Simulation summary

[PBEsol on HSE06 geometries] c-indium sesquioxide, Br atom occupying an O lattice site (Br_O), charge +2, spin 1/2, about C1 symmetry, nucleus: In with 6 O at 2.13 to 2.28 Å, 2.28 Å from the atom with the most spin: CQ(¹¹⁵In) = 170 MHz, Voronoi atomic spin population ρ = -0.004 electrons
[PBEsol on HSE06 geometries] IGZO (space group P2/m, no. 10), W atom occupying an In lattice site neighboring a Li atom occupying a Zn lattice site (W_In–Li_Zn), Ga and Zn ordered in rows, charge 0, spin 1, on the In site with 6 O at a mean 2.19 Å, about C1 symmetry, nucleus: In with 6 O at 2.15 to 2.25 Å, 3.3 Å from the atom with the most spin (remark: sensitive to the k-mesh): CQ(¹¹⁵In) = 151 MHz, Voronoi atomic spin population ρ = 0.033 electrons